Computed values

DFT (PBEsol) run on cation-deficient wurtzite ZnO with 2.08% of cation sites vacant to compensate In on 4.17% of cation sites, zero pressure, one Zn45In2O48 SQS (remark: the same calculation in r2SCAN+rVV10 missed its lab check; the gap is narrow, which makes responses unsure) finished: optical dielectric constant normal to the c-axis = 5.47, electronic contribution-only relative permittivity ε_∞,33, 3 ∥ c = 5.45
r²SCAN+rVV10 run on wurtzite GaN with Sc on 16.7% of the cation sites, (0001) film at -3% biaxial strain, one quasi-random Ga40Sc8N48 cell (remark: this method missed its lab check) finished: optical dielectric constant normal to the c-axis = 5.46, electronic contribution-only relative permittivity ε_∞,33, 3 ∥ c = 5.77
r2SCAN meta-GGA run on wurtzite Al0.83Sc0.17N:O with 12.5% anion-site substitution and 4.17% of cation sites vacant for charge compensation, zero pressure, one Al38Sc8N42O6 SQS (remark: the same calculation in r2SCAN+rVV10 missed its lab check) finished: optical dielectric constant normal to the c-axis = 4.34, electronic contribution-only relative permittivity ε_∞,33, 3 ∥ c = 4.56
r2SCAN meta-GGA run on wurtzite AlN co-doped with Ca (8.33% of cation sites) and Zr (8.33% of cation sites), (0001) film, in-plane biaxial strain 0%, a single quasi-random Al40Ca4Zr4N48 configuration (remark: the same calculation in r2SCAN+rVV10 missed its lab check) finished: optical dielectric constant normal to the c-axis = 4.66, electronic contribution-only relative permittivity ε_∞,33, 3 ∥ c = 4.88
DFT (PBEsol) run on wurtzite AlN co-doped with Sr (4.17% of cation sites) and Sn (4.17% of cation sites), zero pressure, one Al44Sr2Sn2N48 SQS (remark: the same calculation in r2SCAN+rVV10 missed its lab check) finished: optical dielectric constant normal to the c-axis = 4.82, electronic contribution-only relative permittivity ε_∞,33, 3 ∥ c = 5.02
r2SCAN meta-GGA run on wurtzite-type AlN with scandium substituted on 41.7% of the cation sites, (0001) film, in-plane biaxial strain +2%, a single quasi-random Al28Sc20N48 configuration (remark: the same calculation in r2SCAN+rVV10 missed its lab check) finished: optical dielectric constant normal to the c-axis = 5.18, electronic contribution-only relative permittivity ε_∞,33, 3 ∥ c = 5.50
r²SCAN+rVV10 run on wurtzite AlN with Sr on 25% of the cation sites and Hf on 25% of the cation sites, stress-free, one quasi-random Al24Sr12Hf12N48 cell (remark: this method missed its lab check) finished: optical dielectric constant normal to the c-axis = 5.43, electronic contribution-only relative permittivity ε_∞,33, 3 ∥ c = 5.54
DFT (PBEsol) run on wurtzite ZnO co-doped with Li (25% of cation sites) and In (25% of cation sites), zero pressure, one Zn24Li12In12O48 SQS (remark: the same calculation in r2SCAN+rVV10 missed its lab check; the gap is narrow, which makes responses unsure) finished: optical dielectric constant normal to the c-axis = 5.07, electronic contribution-only relative permittivity ε_∞,33, 3 ∥ c = 5.26